Computed values

With rev-vdW-DF2, we obtain for the reaction Pt(CH3)2(CO)2* → Pt(CH2)(CH3)(CO)2* + H* on Si-terminated PtSi(011) (axes b < a < c) precovered with 3.8 CH3 per nm² (1.58 nm² of surface per periodic cell) a transition-state C–H bond length for the bond being broken of 1.54 Å, a magnitude of the TS imaginary frequency with the slab atoms held fixed of 1245 cm⁻¹, a net Bader charge of the adsorbate at the transition state of -1.35 e and a ZPE correction to the forward barrier of -0.17 eV.
Calculations on H loss from adsorbed CH<sub>3</sub>OH to give CH<sub>2</sub>OH* and H* on Ir(111) after preadsorption of 1.9 C5H5 per nm² (1.61 nm² of surface per periodic cell) with rev-vdW-DF2 (remark: the layer has a lower arrangement that the search missed) yield a transition-state C–H bond length for the bond being broken of 1.53 Å, a magnitude of the TS imaginary frequency with the slab atoms held fixed of 781 cm⁻¹, a net Bader charge of the adsorbate at the transition state of 0.03 e and a ZPE correction to the forward barrier of -0.12 eV.
With rev-vdW-DF2, we obtain for the reaction CH* + O* → OH* + C* on Rh(100) a transition-state C–H bond length for the bond being broken of 1.28 Å, a length of the forming H-O bond in the transition state of 1.32 Å, a magnitude of the TS imaginary frequency with the slab atoms held fixed of 1335 cm⁻¹, a net Bader charge of the adsorbate at the transition state of -0.80 e and a ZPE correction to the forward barrier of -0.07 eV.
Calculations on the surface reaction CH<sub>3</sub>CH<sub>2</sub>I_ads → CH<sub>3</sub>CHI_ads + H_ads on single-crystal Pt(111) with rev-vdW-DF2 yield a transition-state C–H bond length for the bond being broken of 1.45 Å, a magnitude of the TS imaginary frequency with the slab atoms held fixed of 924 cm⁻¹, a net Bader charge of the adsorbate at the transition state of 0.36 e and a ZPE correction to the forward barrier of -0.15 eV.
With rev-vdW-DF2, we obtain for the reaction CH<sub>3</sub>CH(CH<sub>3</sub>)OH* → CH<sub>3</sub>CH(CH<sub>2</sub>)OH* + H* on Mo(110) with 1.1 toluene per nm² preadsorbed (1.75 nm² of surface per periodic cell) a transition-state C–H bond length for the bond being broken of 1.50 Å, a magnitude of the TS imaginary frequency with the slab atoms held fixed of 1070 cm⁻¹, a net Bader charge of the adsorbate at the transition state of -0.41 e and a ZPE correction to the forward barrier of -0.16 eV.
With rev-vdW-DF2, we obtain for the reaction ScCp2Cl* → Sc(cyclo[CCHCHCHCH])CpCl* + H* on Al/Sc-terminated Al3Sc(111) precovered with 6.9 CH3 per nm² (2.03 nm² of surface per periodic cell) (remark: the barrier may be far too high, as the path may not begin at the reactant's lowest pose; the surface itself rearranges; the layer rearranges into a higher form than its reference, and a lower one may exist) a transition-state C–H bond length for the bond being broken of 1.55 Å, a magnitude of the TS imaginary frequency with the slab atoms held fixed of 806 cm⁻¹, a net Bader charge of the adsorbate at the transition state of -1.11 e and a ZPE correction to the forward barrier of -0.20 eV.
Calculations on the reaction Mo((CH3)3CN)2(N(CH3)2)2* → Mo(CH3C(CH2)(CH3)N)((CH3)3CN)(N(CH3)2)2* + H* on Si-terminated tetragonal MoSi2(112) precovered with 19.4 Mo per nm² (1.65 nm² of surface per periodic cell) with rev-vdW-DF2 yield a transition-state C–H bond length for the bond being broken of 1.54 Å, a magnitude of the TS imaginary frequency with the slab atoms held fixed of 1132 cm⁻¹, a net Bader charge of the adsorbate at the transition state of -1.98 e and a ZPE correction to the forward barrier of -0.17 eV.
With rev-vdW-DF2, we obtain for the reaction Ru(dmbd)(CO)3* → Ru(CH3C(CH2)C(CH2)CH2)(CO)3* + H* on Al-terminated RuAl(100) precovered with 4.3 C2H5 per nm² (1.61 nm² cell, dmbd: 2,3-dimethylbutadiene) a transition-state C–H bond length for the bond being broken of 1.66 Å, a magnitude of the TS imaginary frequency with the slab atoms held fixed of 749 cm⁻¹, a net Bader charge of the adsorbate at the transition state of -1.53 e and a ZPE correction to the forward barrier of -0.22 eV.
With rev-vdW-DF2, we obtain for H elimination from adsorbed cyclo[CH<sub>2</sub>CH<sub>2</sub>CH<sub>2</sub>CH<sub>2</sub>CH<sub>2</sub>] to adsorbed cyclo[CH<sub>2</sub>CH<sub>2</sub>CH<sub>2</sub>CH<sub>2</sub>CH] plus adsorbed H on the Al-terminated NiAl(100) surface a transition-state C–H bond length for the bond being broken of 1.50 Å, a magnitude of the TS imaginary frequency with the slab atoms held fixed of 1209 cm⁻¹, a net Bader charge of the adsorbate at the transition state of -0.83 e and a ZPE correction to the forward barrier of -0.16 eV.
Calculations on the reaction Ni(tmeda)(C2H5)Cl* → Ni(tmeda)(C2H4)Cl* + H* on Ni(111) (tmeda: tetramethylethylenediamine) with rev-vdW-DF2 yield a transition-state C–H bond length for the bond being broken of 1.50 Å, a magnitude of the TS imaginary frequency with the slab atoms held fixed of 865 cm⁻¹, a net Bader charge of the adsorbate at the transition state of -0.33 e and a ZPE correction to the forward barrier of -0.16 eV.
With rev-vdW-DF2, we obtain for the reaction Ru(CH2CHCH2)2(cod)* → Ru(CH2CHCH2)(CH2CHCH)(cod)* + H* on Ru(0001) precovered with 1.9 CH2CHCH2 per nm² (1.59 nm² cell, cod: 1,5-cyclooctadiene) a transition-state C–H bond length for the bond being broken of 1.53 Å, a magnitude of the TS imaginary frequency with the slab atoms held fixed of 812 cm⁻¹, a net Bader charge of the adsorbate at the transition state of -0.34 e and a ZPE correction to the forward barrier of -0.13 eV.
With rev-vdW-DF2, we obtain for splitting of chemisorbed CH<sub>3</sub>CHCH<sub>2</sub>N(CH<sub>3</sub>)CH<sub>3</sub> into adsorbed CH<sub>3</sub>N(CH<sub>3</sub>)CH<sub>2</sub>CHCH<sub>2</sub> and a hydrogen adatom on Al-terminated Ni<sub>2</sub>Al<sub>3</sub>(10-11) (remark: the barrier may be too low, as DFT didn't follow the whole path) a transition-state C–H bond length for the bond being broken of 2.06 Å, a magnitude of the TS imaginary frequency with the slab atoms held fixed of 186 cm⁻¹, a net Bader charge of the adsorbate at the transition state of -1.02 e and a ZPE correction to the forward barrier of -0.16 eV.